Calculated properties

Within DFT-PBEsol, AuInSb (space group P3m1) is found to have a (ρλ)_ab of 8.660 10⁻¹⁶ Ω m² and a ρλ figure of merit for c-axis transport of 8.596 10⁻¹⁶ Ω m². RuNi2Cu (space group P-6m2) was studied in r2SCAN+rVV10, where its (ρλ)_ab equals 6.228 10⁻¹⁶ Ω m² and its ρλ figure of merit for c-axis transport equals 6.944 10⁻¹⁶ Ω m². MgAgCu2 (space group P4/mmm) was studied in DFT-r2SCAN, where its (ρλ)_ab equals 7.705 10⁻¹⁶ Ω m² and its ρλ figure of merit for c-axis transport equals 8.021 10⁻¹⁶ Ω m². ordered Hf0.5Ti0.5Ru (space group P4/mmm) (in the unit cell of HfRu2In) was studied in DFT-r2SCAN, where its (ρλ)_ab equals 20.98 10⁻¹⁶ Ω m² and its ρλ figure of merit for c-axis transport equals 21.73 10⁻¹⁶ Ω m². Within DFT (LDA), PtPd (space group P-6m2) is found to have a (ρλ)_ab of 3.855 10⁻¹⁶ Ω m² and a ρλ figure of merit for c-axis transport of 7.853 10⁻¹⁶ Ω m². Within DFT-PBEsol, niobium gallium carbide (space group R-3m) is found to have a (ρλ)_ab of 11.81 10⁻¹⁶ Ω m² and a ρλ figure of merit for c-axis transport of 11.75 10⁻¹⁶ Ω m². Within DFT-PBEsol, TiNiSb (space group P6_3mc) is found to have a (ρλ)_ab of 66.69 10⁻¹⁶ Ω m², a ρλ figure of merit for c-axis transport of 10.10 10⁻¹⁶ Ω m², a Voigt-Reuss-Hill Poisson ratio ν_VRH of 0.296, a longitudinal sound speed in the polycrystalline material of 5.015 km/s, a transverse sound velocity vt of the polycrystalline aggregate of 2.702 km/s and a Debye characteristic temperature from elastic data of 355.8 K. Pt2CuZn (space group P4/mmm) was studied in DFT-r2SCAN, where its (ρλ)_ab equals 9.860 10⁻¹⁶ Ω m² and its ρλ figure of merit for c-axis transport equals 9.243 10⁻¹⁶ Ω m². Zr2AuCu (space group P4/mmm) was studied in DFT-PBEsol, where its (ρλ)_ab equals 11.69 10⁻¹⁶ Ω m², its ρλ figure of merit for c-axis transport equals 8.363 10⁻¹⁶ Ω m² and its Voigt-Reuss-Hill Poisson ratio ν_VRH equals 0.434. Within DFT-PBEsol, AlYPd2 (space group P4/mmm) (in the unit cell of MgYPd2) is found to have a (ρλ)_ab of 10.09 10⁻¹⁶ Ω m² and a ρλ figure of merit for c-axis transport of 10.03 10⁻¹⁶ Ω m². BaCdAgGe2 (space group I-4m2) was studied in DFT-PBEsol, where its (ρλ)_ab equals 20.58 10⁻¹⁶ Ω m², its ρλ figure of merit for c-axis transport equals 19.47 10⁻¹⁶ Ω m², its Voigt-Reuss-Hill Poisson ratio ν_VRH equals 0.253, its longitudinal sound speed in the polycrystalline material equals 3.865 km/s, its transverse sound velocity vt of the polycrystalline aggregate equals 2.222 km/s and its Debye characteristic temperature from elastic data equals 258.2 K. Within DFT-PBEsol, SrMgCu (space group P4/nmm) is found to have a (ρλ)_ab of 11.64 10⁻¹⁶ Ω m², a ρλ figure of merit for c-axis transport of 21.10 10⁻¹⁶ Ω m², a Voigt-Reuss-Hill Poisson ratio ν_VRH of 0.327, a longitudinal sound speed in the polycrystalline material of 3.573 km/s, a transverse sound velocity vt of the polycrystalline aggregate of 1.812 km/s and a Debye characteristic temperature from elastic data of 205.7 K. TiNiGa (space group I4mm) was studied in optPBE-vdW, where its (ρλ)_ab equals 13.42 10⁻¹⁶ Ω m² and its ρλ figure of merit for c-axis transport equals 9.425 10⁻¹⁶ Ω m². PtPdCuSn (space group I-4m2) was studied in DFT-r2SCAN, where its (ρλ)_ab equals 14.34 10⁻¹⁶ Ω m² and its ρλ figure of merit for c-axis transport equals 7.276 10⁻¹⁶ Ω m². Within DFT-r2SCAN, Si2CGe (space group P-4m2) (pressure: 7.5 GPa) is found to have a (ρλ)_ab of 34.64 10⁻¹⁶ Ω m² and a ρλ figure of merit for c-axis transport of 59.92 10⁻¹⁶ Ω m². Within DFT-r2SCAN, MgGaAl (space group I4mm) is found to have a (ρλ)_ab of 6.401 10⁻¹⁶ Ω m² and a ρλ figure of merit for c-axis transport of 8.946 10⁻¹⁶ Ω m². Within DFT-PBEsol, HfRhPdZn (space group I-4m2) (on the lattice of HfRhNiZn) is found to have a (ρλ)_ab of 41.83 10⁻¹⁶ Ω m² and a ρλ figure of merit for c-axis transport of 5.696 10⁻¹⁶ Ω m². Mg2Pd (space group I4/mmm) was studied in DFT-r2SCAN, where its (ρλ)_ab equals 9.322 10⁻¹⁶ Ω m² and its ρλ figure of merit for c-axis transport equals 11.42 10⁻¹⁶ Ω m². Within DFT-PBEsol, BaMgPt2Zn (space group I-4m2) is found to have a (ρλ)_ab of 20.62 10⁻¹⁶ Ω m², a ρλ figure of merit for c-axis transport of 18.64 10⁻¹⁶ Ω m², a Voigt-Reuss-Hill Poisson ratio ν_VRH of 0.345, a longitudinal sound speed in the polycrystalline material of 3.489 km/s, a transverse sound velocity vt of the polycrystalline aggregate of 1.696 km/s and a Debye characteristic temperature from elastic data of 205.3 K. Within DFT-PBEsol, ScPt2Cd (space group I-4m2) (on the lattice of ScPt2In) is found to have a (ρλ)_ab of 14.56 10⁻¹⁶ Ω m² and a ρλ figure of merit for c-axis transport of 15.88 10⁻¹⁶ Ω m². Within DFT-r2SCAN, LiCuH (space group P4/mmm) (in the unit cell of LiPdH) is found to have a (ρλ)_ab of 8.820 10⁻¹⁶ Ω m² and a ρλ figure of merit for c-axis transport of 11.35 10⁻¹⁶ Ω m². Within DFT-PBEsol, WAl (space group P63/mmc) is found to have a (ρλ)_ab of 7.393 10⁻¹⁶ Ω m² and a ρλ figure of merit for c-axis transport of 7.292 10⁻¹⁶ Ω m². CaZr2Pd2 (space group I4/mmm) was studied in DFT-PBEsol, where its (ρλ)_ab equals 24.08 10⁻¹⁶ Ω m², its ρλ figure of merit for c-axis transport equals 23.92 10⁻¹⁶ Ω m², its Voigt-Reuss-Hill Poisson ratio ν_VRH equals 0.362, its longitudinal sound speed in the polycrystalline material equals 4.554 km/s, its transverse sound velocity vt of the polycrystalline aggregate equals 2.120 km/s and its Debye characteristic temperature from elastic data equals 251.5 K. VCuAl (space group P4/nmm) was studied in DFT-PBEsol, where its (ρλ)_ab equals 8.079 10⁻¹⁶ Ω m², its ρλ figure of merit for c-axis transport equals 52.34 10⁻¹⁶ Ω m², its Voigt-Reuss-Hill Poisson ratio ν_VRH equals 0.274, its longitudinal sound speed in the polycrystalline material equals 6.580 km/s, its transverse sound velocity vt of the polycrystalline aggregate equals 3.669 km/s and its Debye characteristic temperature from elastic data equals 516.4 K. Nb2IrCu (space group P4/mmm) (in the unit cell of Nb2IrPd) was studied in DFT-PBEsol, where its (ρλ)_ab equals 5.743 10⁻¹⁶ Ω m² and its ρλ figure of merit for c-axis transport equals 10.56 10⁻¹⁶ Ω m². Within DFT-PBEsol, V3NbRu2 (space group P4/mmm) is found to have a (ρλ)_ab of 8.936 10⁻¹⁶ Ω m², a ρλ figure of merit for c-axis transport of 9.922 10⁻¹⁶ Ω m², a Voigt-Reuss-Hill Poisson ratio ν_VRH of 0.363, a longitudinal sound speed in the polycrystalline material of 6.136 km/s, a transverse sound velocity vt of the polycrystalline aggregate of 2.849 km/s and a Debye characteristic temperature from elastic data of 398.4 K. tetragonal GeP (space group I4mm) was studied in r2SCAN+rVV10, where its (ρλ)_ab equals 7.986 10⁻¹⁶ Ω m² and its ρλ figure of merit for c-axis transport equals 65.36 10⁻¹⁶ Ω m². BaZn2Ni (space group R-3m) was studied in DFT-r2SCAN, where its (ρλ)_ab equals 11.17 10⁻¹⁶ Ω m² and its ρλ figure of merit for c-axis transport equals 35.88 10⁻¹⁶ Ω m². Within SG4, BaMgCu (space group P-6m2) is found to have a (ρλ)_ab of 15.11 10⁻¹⁶ Ω m² and a ρλ figure of merit for c-axis transport of 22.30 10⁻¹⁶ Ω m². Within DFT-PBEsol, WTaMoRu (space group P4mm) (in the unit cell of TiTaMoRu) is found to have a (ρλ)_ab of 11.75 10⁻¹⁶ Ω m² and a ρλ figure of merit for c-axis transport of 14.12 10⁻¹⁶ Ω m². IrRh (space group P4/mmm) was studied in DFT-PBEsol, where its (ρλ)_ab equals 3.576 10⁻¹⁶ Ω m² and its ρλ figure of merit for c-axis transport equals 3.798 10⁻¹⁶ Ω m². Within DFT-PBEsol, Mo2Ir (space group I4/mmm) is found to have a (ρλ)_ab of 8.115 10⁻¹⁶ Ω m² and a ρλ figure of merit for c-axis transport of 10.60 10⁻¹⁶ Ω m².